Calculated properties

* Au3Cr (space group No. 59): DFT (r2SCAN) ⟨q_Bader⟩(Cr) 1.04 e, ⟨q_Bader⟩(Au) -0.35 e
* Ag2CsSc3Te6 (space group No. 12): r2SCAN+rVV10 ⟨q_Bader⟩(Cs) 0.81 e, ⟨q_Bader⟩(Ag) 0.07 e, ⟨q_Bader⟩(Sc) 1.69 e, ⟨q_Bader⟩(Te) -1.00 e
* Ni5AlSe8 (space group F-43m): DFT (r2SCAN) ⟨q_Bader⟩(Ni) 0.59 e, ⟨q_Bader⟩(Al) 2.19 e, ⟨q_Bader⟩(Se) -0.65 e
* BiO3Pt (space group No. 11): DFT (r2SCAN) ⟨q_Bader⟩(Bi) 1.93 e, ⟨q_Bader⟩(Pt) 1.24 e, ⟨q_Bader⟩(O) -1.06 e
* Na2Y2SnS6 (space group C2/m): DFT (r2SCAN) ⟨q_Bader⟩(Na) 0.87 e, ⟨q_Bader⟩(Y) 2.04 e, ⟨q_Bader⟩(Sn) 1.71 e, ⟨q_Bader⟩(S) -1.26 e
* C3Sn3Ta4Zr2 (space group No. 15): DFT (r2SCAN) ⟨q_Bader⟩(Zr) 1.60 e, ⟨q_Bader⟩(Ta) 1.33 e, ⟨q_Bader⟩(Sn) -0.78 e, ⟨q_Bader⟩(C) -2.06 e
* Ba2Ga7Si (space group No. 115): DFT (r2SCAN) ⟨q_Bader⟩(Ba) 1.23 e, ⟨q_Bader⟩(Ga) -0.27 e, ⟨q_Bader⟩(Si) -0.53 e
* Al4MgNi5 (space group No. 123): DFT (r2SCAN) ⟨q_Bader⟩(Mg) 1.56 e, ⟨q_Bader⟩(Ni) -1.82 e, ⟨q_Bader⟩(Al) 1.88 e